Task: estimate the PBEsol+DMFT result for AlCo₄Mn₃ [Cmmm] (Cmmm order with 42% unlike pairs).
Answer: long-time d-shell moment in the paramagnet (maximum over sites) 3.245 μ_B and max. d-shell μ_inst 3.469 μ_B

Task: estimate the PBEsol+DMFT result for Cr₂OTeCl₂ [Pmmn] (at 1 GPa).
Answer: long-time d-shell moment in the paramagnet (maximum over sites) 4.050 μ_B and max. d-shell μ_inst 4.152 μ_B

Q: What does PBEsol+DMFT give for AlNiPdZr [P6̄m2]?
A: The long-time d-shell moment in the paramagnet (maximum over sites) is 0.055 μ_B, the max. d-shell μ_inst is 1.017 μ_B and the mass enhancement factor is 1.070.

Q: What does PBEsol+DMFT give for C11b MoGe₂ (+0.8% uniaxial strain along [110])?
A: The long-time d-shell moment in the paramagnet (maximum over sites) is 0.000 μ_B, the max. d-shell μ_inst is 1.714 μ_B and the mass enhancement factor is 1.071.

Q: What does PBEsol+DMFT give for WC-type MoP (+2% biaxial strain in the (11-20) plane)?
A: The long-time d-shell moment in the paramagnet (maximum over sites) is 0.056 μ_B, the max. d-shell μ_inst is 1.724 μ_B and the mass enhancement factor is 1.092.

Task: estimate the PBEsol+DMFT result for PtNi2In4 [R-3m] (-1.5% uniaxial strain along [0001]).
Answer: long-time d-shell moment in the paramagnet (maximum over sites) 0.062 μ_B, max. d-shell μ_inst 0.964 μ_B and mass enhancement factor 1.169

Q: What does PBEsol+DMFT give for TiZr₂HfN₄ [Pmm2]?
A: The long-time d-shell moment in the paramagnet (maximum over sites) is 0.145 μ_B, the max. d-shell μ_inst is 1.440 μ_B and the mass enhancement factor is 1.107.

Q: What does PBEsol+DMFT give for CuPdPt₂Sc₄ [R3̄m]?
A: The long-time d-shell moment in the paramagnet (maximum over sites) is 0.015 μ_B, the max. d-shell μ_inst is 0.741 μ_B and the mass enhancement factor is 1.003.

Task: estimate the PBEsol+DMFT result for Pt₃Fe₂Mo [P4/mmm] (-0.8% biaxial strain in the (001) plane).
Answer: long-time d-shell moment in the paramagnet (maximum over sites) 2.517 μ_B and max. d-shell μ_inst 2.765 μ_B

Q: What does PBEsol+DMFT give for AlNi₅Mn [P4/mmm] (remark: not the ground state)?
A: The long-time d-shell moment in the paramagnet (maximum over sites) is 3.070 μ_B and the max. d-shell μ_inst is 3.351 μ_B.

Q: What does PBEsol+DMFT give for BiNi₆Cr [P4/mmm]?
A: The long-time d-shell moment in the paramagnet (maximum over sites) is 2.991 μ_B and the max. d-shell μ_inst is 3.389 μ_B.

Task: estimate the PBEsol+DMFT result for CrVTi₃N₅ [R3m] (-1% biaxial strain in the (0001) plane).
Answer: long-time d-shell moment in the paramagnet (maximum over sites) 1.929 μ_B and max. d-shell μ_inst 2.453 μ_B

Task: estimate the PBEsol+DMFT result for CoRhNiAg [Cmm2].
Answer: long-time d-shell moment in the paramagnet (maximum over sites) 1.572 μ_B, max. d-shell μ_inst 1.860 μ_B and mass enhancement factor 4.702

Task: estimate the PBEsol+DMFT result for RhLaCd₂ [Cmcm].
Answer: long-time d-shell moment in the paramagnet (maximum over sites) 0.038 μ_B, max. d-shell μ_inst 1.091 μ_B and mass enhancement factor 1.035

Task: estimate the PBEsol+DMFT result for MoRhO₅ [Amm2] (at 2 GPa).
Answer: long-time d-shell moment in the paramagnet (maximum over sites) 0.166 μ_B, max. d-shell μ_inst 1.547 μ_B and mass enhancement factor 1.126

Task: estimate the PBEsol+DMFT result for CrB-type VB.
Answer: long-time d-shell moment in the paramagnet (maximum over sites) 0.070 μ_B, max. d-shell μ_inst 1.762 μ_B and mass enhancement factor 1.174

Q: What does PBEsol+DMFT give for Mn₂Ni₃Co [P3m1]?
A: The long-time d-shell moment in the paramagnet (maximum over sites) is 0.891 μ_B, the max. d-shell μ_inst is 2.141 μ_B and the mass enhancement factor is 2.016.

Q: What does PBEsol+DMFT give for Cr₂MoGe [Ama2]?
A: The long-time d-shell moment in the paramagnet (maximum over sites) is 0.260 μ_B, the max. d-shell μ_inst is 2.013 μ_B and the mass enhancement factor is 1.282.

Task: estimate the PBEsol+DMFT result for In₂FeS₄ [I4̄].
Answer: long-time d-shell moment in the paramagnet (maximum over sites) 3.706 μ_B and max. d-shell μ_inst 3.756 μ_B

Q: What does PBEsol+DMFT give for Zn₂V₆N [P4/mmm] (on the lattice of Ni6Zn2N)?
A: The long-time d-shell moment in the paramagnet (maximum over sites) is 0.215 μ_B, the max. d-shell μ_inst is 1.863 μ_B and the mass enhancement factor is 1.307.

Q: What does PBEsol+DMFT give for Ni₃Sb₂ [Ibam] (+1% biaxial strain in the (001) plane)?
A: The long-time d-shell moment in the paramagnet (maximum over sites) is 0.050 μ_B, the max. d-shell μ_inst is 0.978 μ_B and the mass enhancement factor is 1.291.

Q: What does PBEsol+DMFT give for Mn₆SiGeC₂ [I4̄2m] (+1% biaxial strain in the (001) plane)?
A: The long-time d-shell moment in the paramagnet (maximum over sites) is 2.094 μ_B, the max. d-shell μ_inst is 2.740 μ_B and the mass enhancement factor is 4.015.

Q: What does PBEsol+DMFT give for Fe3PdNi12 [P4/mmm]?
A: The long-time d-shell moment in the paramagnet (maximum over sites) is 2.533 μ_B and the max. d-shell μ_inst is 2.753 μ_B.

Q: What does PBEsol+DMFT give for Co₂Nb [P6₃/mmc] (-1.6% biaxial strain in the (0001) plane)?
A: The long-time d-shell moment in the paramagnet (maximum over sites) is 0.272 μ_B, the max. d-shell μ_inst is 1.750 μ_B and the mass enhancement factor is 1.390.

Q: What does PBEsol+DMFT give for Ni₃C [P6₃22]?
A: The long-time d-shell moment in the paramagnet (maximum over sites) is 0.064 μ_B, the max. d-shell μ_inst is 1.054 μ_B and the mass enhancement factor is 1.390.

Q: What does PBEsol+DMFT give for TiVO4 [C2/m]?
A: The long-time d-shell moment in the paramagnet (maximum over sites) is 0.971 μ_B and the max. d-shell μ_inst is 1.577 μ_B.

Task: estimate the PBEsol+DMFT result for Ni₂Se [Cmcm].
Answer: long-time d-shell moment in the paramagnet (maximum over sites) 0.170 μ_B, max. d-shell μ_inst 1.039 μ_B and mass enhancement factor 1.575

Task: estimate the PBEsol+DMFT result for Ni₂LaMgSb₂ [P3̄m1].
Answer: long-time d-shell moment in the paramagnet (maximum over sites) 0.070 μ_B, max. d-shell μ_inst 0.911 μ_B and mass enhancement factor 1.216

Task: estimate the PBEsol+DMFT result for AuCoCaSi₂ [I4̄m2].
Answer: long-time d-shell moment in the paramagnet (maximum over sites) 0.663 μ_B, max. d-shell μ_inst 1.478 μ_B and mass enhancement factor 1.996

Q: What does PBEsol+DMFT give for WVNbTaTe₈ [Cm] (+1.5% biaxial strain in the (100) plane)?
A: The long-time d-shell moment in the paramagnet (maximum over sites) is 1.130 μ_B, the max. d-shell μ_inst is 2.156 μ_B and the mass enhancement factor is 1.585.

Task: estimate the PBEsol+DMFT result for CoNi2Pd [P4/mmm].
Answer: long-time d-shell moment in the paramagnet (maximum over sites) 1.358 μ_B, max. d-shell μ_inst 1.790 μ_B and mass enhancement factor 2.901

Task: estimate the PBEsol+DMFT result for MnTaSe₅ [P2₁/m] (-0.75% uniaxial strain along [010]) (remark: not the ground state).
Answer: long-time d-shell moment in the paramagnet (maximum over sites) 3.641 μ_B and max. d-shell μ_inst 3.799 μ_B